DFT results

Formula; Functional; Electric field gradient Vzz at the N site [10²¹ V/m²]; EFG asymmetry parameter η at N; ¹⁴N nuclear quadrupole coupling constant [MHz]
alpha-NaFeO2-type SrHfN2; DFT (r2SCAN); 0.00; 0.00; 0.000